First-principles data

## ordered In0.5Al0.5BN2 (I-42m, #121)
r2SCAN results
effective mass of electrons: 0.34 m_0

## LiCu7O4 (lithium copper oxide) (C2/m, #12)
rSCAN results
effective mass of electrons: 1.67 m_0

## SrCuSeF (P4/nmm, #129)
LDA results
effective mass of electrons: 0.22 m_0

## RbMgCrBr6 (rubidium magnesium chromium bromide) (P312, #149)
HSE06 results
remark: doubtful: two programs disagree under PBEsol
effective mass of electrons: 6.12 m_0

## C6Br6 (P21/c), on the lattice of C6I6
BEEF-vdW results
effective mass of electrons: 0.68 m_0

## La2Sn2O7 pyrochlore, -3% uniaxial strain along [001], other dimensions held
PBEsol results
effective mass of electrons: 0.36 m_0

## As2S2Se (R-3m), on the lattice of Sc2S2Se
rev-vdW-DF2 results
effective mass of electrons: 0.16 m_0

## CsIrS2 (cesium iridium sulfide) (P63/mmc, #194)
PBEsol results
effective mass of electrons: 0.38 m_0

## La2PbI2 (R-3m), -1% biaxial strain in the (001) plane
r2SCAN+D3(BJ) results
remark: doubtful
effective mass of electrons: 0.38 m_0

## C8H4Cl2N2 (C2/c, #15), at 2 GPa
r2SCAN+D3(BJ)-ATM results
effective mass of electrons: 2.98 m_0

## CaMgMo2N6 (calcium magnesium molybdenum nitride) (P1, #1), +2% biaxial strain in the (010) plane
vdW-DF results
effective mass of electrons: 0.76 m_0

## ZrSiC2 (P3m1, #156), +1.5% biaxial strain in the (0001) plane, other dimensions held
revTPSS results
effective mass of electrons: 0.35 m_0

## ordered CuIn0.5Ga0.5S2 (I-42m, #121), at 6 GPa
mBJ results
effective mass of electrons: 0.24 m_0

## scheelite-type PbWO4
PBEsol results
effective mass of electrons: 0.97 m_0

## SrMg2P2O8 (P-3, #147)
mBJ results
effective mass of electrons: 0.57 m_0

## SrBi2O4 (strontium bismuth oxide) (C2/m, #12), -2% biaxial strain in the (100) plane
rev-vdW-DF2 results
effective mass of electrons: 0.51 m_0